The reaction SiH3CH3(g) → SiH2CH3* + H* (dissociative adsorption) at two neighbouring atoms of a step's edge (bare Si and bare Si) on otherwise H-saturated Si(001)(2×1) containing SB steps without rebonding (4.73 nm² cell) was studied in HSE06-D3(BJ)//r2SCAN+rVV10 (remark: not checked against measurements), where its adsorption energy before reaction (negative if bound) equals -0.45 eV and its reaction energy (from the separated reactants to the product) equals -2.56 eV.
The reaction O-H* + SiMe3(NEt2) → O-SiMe2(NEt2)* + CH4 (first ligand exchange) on amorphous SiO$_2$ with an areal OH density of 4.1 groups/nm² (1.45 nm² cell) was studied in rev-vdW-DF2//r2SCAN+rVV10 (remark: not checked against measurements; one patch of a glass that a learned potential made), where its adsorption energy before reaction (negative if bound) equals -0.99 eV, its reaction energy (from the separated reactants to the separated products) equals -1.67 eV, its reaction energy (from the separated reactants to the separated products, at the best site found) equals -2.04 eV, its reaction energy (from the separated reactants to the adsorbed products, before desorption) equals -1.84 eV and its desorption energy of the gaseous product equals 0.17 eV.
The reaction SiCl4(g) → SiCl3* + Cl* (dissociative adsorption; SiCl3 goes to the C atom and Cl to the Si atom) at two bonded surface atoms (bare Si and bare C) on otherwise H-saturated 4H-SiC(11-20) (1.07 nm² cell) was studied in HSE06-D3(BJ)//r2SCAN+rVV10 (remark: not checked against measurements), where its adsorption energy before reaction (negative if bound) equals -0.65 eV and its reaction energy (from the separated reactants to the product) equals -1.96 eV.
Within RPBE//r2SCAN+rVV10, the reaction Hf(NMe2)4 → Hf(NMe2)3* + NMe2* (dissociative adsorption) on bare monoclinic HfO2(-111) (1.31 nm² cell) (remark: not checked against measurements) is found to have an adsorption energy before reaction (negative if bound) of -0.06 eV and a reaction energy (from the separated reactants to the product, at the best site found) of -0.43 eV.
The reaction Ge2H6(g) + H* → GeH3* + GeH4(g) (exchange with a surface group; the molecule's Ge atom gives one of its own H atoms to the leaving group, and takes the surface's) at a surface Ge atom on H-covered Ge(110) (1.36 nm² cell) was studied in HSE06-D3(BJ)//r2SCAN+rVV10 (remark: not checked against measurements), where its adsorption energy before reaction (negative if bound) equals -0.37 eV, its reaction energy (from the separated reactants to the separated products) equals -0.33 eV, its reaction energy (from the separated reactants to the adsorbed products, before desorption) equals -0.56 eV and its desorption energy of the gaseous product equals 0.22 eV.
Within HSE06-D3(BJ)//r2SCAN+rVV10 with a ωB97M-V cluster correction, the etch step H2O2(g) → H2O (near the surface, with no covalent bond to it) + O (on the site's neighbour Si and a further Ge), with the surface's Si-Ge parted (the first reaction of H2O2 near the Si-Si back bond of (*Ge)(*GeH)(*Si)SiH) on Si$_{0.5}$Ge$_{0.5}$(100)-2×1 with one H saturating the dangling bond of each dimer atom (at a site with one Si that starts bonded to Si at 2.36, Si at 2.36, Si at 2.39 and Ge at 2.41 Å, 1.22 nm² cell) (remark: not checked against measurements; one random arrangement of the alloy) is found to have an adsorption energy before reaction (negative if bound) of -0.29 eV and a reaction energy (from the separated reactants to the product) of -4.26 eV.
The etch step (*N)SiF3 + H2O(g) → *NH + SiF3(OH)(g) (H2O breaking the last Si-N back bond; once the site has reacted with 2 HF; the site also has a dative bond to *NH2) on a-Si$_3$N$_4$ with 4.3 NH$_2$/nm² and 4.3 NH/nm² (at the Si that starts bonded to F at 1.61, F at 1.61, F at 1.63, N at 1.73 and N at 2.15 Å, whose 1.73 Å bond breaks, 1.16 nm² cell) was studied in HSE06-D3(BJ)//r2SCAN+rVV10 with a ωB97M-V cluster correction (remark: not checked against measurements; one patch of a glass that a learned potential made; one site of one small amorphous model; the surface is metastable, as it has a lower form), where its adsorption energy before reaction (negative if bound) equals -0.40 eV.
Within HSE06-D3(BJ)//r2SCAN+rVV10, the reaction O-H* + Si2Cl6 → O-Si(SiCl3)Cl2* + HCl (first ligand exchange; SiCl3 = trichlorosilyl) on bixbyite In$_2$O$_3$(111) ALD starting surface with 3.4 bridging hydroxyls (OH) per nm² (1.78 nm² cell) (remark: not checked against measurements) is found to have an adsorption energy before reaction (negative if bound) of -1.86 eV and a reaction energy (from the separated reactants to the separated products, at the best site found) of -1.55 eV.
Within HSE06-D3(BJ)//r2SCAN+rVV10, the ligand transfer F* + Sn(acac)2 → acac* + SnF(acac), which hands acac to a top Al atom (originally bonded to 2 O and 2 F) on am-Al$_2$O$_3$ with 7.2 F per nm² of surface (1.11 nm² cell) (remark: not checked against measurements; one patch of a glass that a learned potential made; the surface is metastable, as it has a lower form) is found to have an adsorption energy before reaction (negative if bound) of -2.23 eV, a reaction energy (from the separated reactants to the separated products) of -0.85 eV, a reaction energy (from the separated reactants to the adsorbed products, before desorption) of -2.29 eV, a desorption energy of the gaseous product of 1.44 eV and a reaction energy (from the separated reactants to the separated products, in the surface's lowest form found) of -0.99 eV.
Within HSE06-D3(BJ)//r2SCAN+rVV10, the ligand transfer F* + SnCl4 → Cl* + SnFCl3, which hands Cl to a top Al atom (originally bonded to 5 F) on α-AlF$_3$(01-12), 5c site (1.92 nm² cell) (remark: not checked against measurements) is found to have an adsorption energy before reaction (negative if bound) of -1.29 eV.
Within rev-vdW-DF2//r2SCAN+rVV10, the reaction N-H* + ZrCp(NMe2)3 → N-Zr(C5H5)(NMe2)2* + HNMe2 (first ligand exchange) on NH$_2$/H-terminated AlN(10-10), with one NH$_2$ per surface Al and one H per surface N (0.93 nm² cell) (remark: not checked against measurements) is found to have an adsorption energy before reaction (negative if bound) of -0.79 eV, a reaction energy (from the separated reactants to the separated products) of -0.29 eV, a reaction energy (from the separated reactants to the separated products, at the best site found) of -0.38 eV and a reaction energy (from the separated reactants to the adsorbed products, before desorption) of 0.05 eV.
The etch step (*NH)2(*O)Si(OH) + HF(g) → (*NH)2SiF(OH) + *OH (HF breaking the Si-O back bond, with a neighbouring group of the surface as the proton's relay) on amorphous Si$_2$N$_2$O surface with 1.7 NH$_2$/nm², 3.4 OH/nm² and 3.4 NH/nm² (at the Si that starts bonded to O at 1.62, O at 1.66, N at 1.70 and N at 1.73 Å, whose 1.66 Å bond breaks, 1.18 nm² cell) was studied in RPBE//r2SCAN+rVV10 (remark: not checked against measurements; one patch of a glass that a learned potential made; one site of one small amorphous model; the surface is metastable, as it has a lower form), where its adsorption energy before reaction (negative if bound) equals -0.24 eV and its reaction energy (from the separated reactants to the product, at the best site found) equals -0.52 eV.
The etch step CHF3(g) → CF2 (near the surface, with no covalent bond to it) + F (on 1 Sn) + H (on 1 O) (CHF3 breaking its C-F bond) on bare rutile SnO$_2$(110) slab (1.29 nm² cell) was studied in HSE06-D3(BJ)//r2SCAN+rVV10 (remark: not checked against measurements; sensitive to the slab's thickness), where its adsorption energy before reaction (negative if bound) equals -0.61 eV.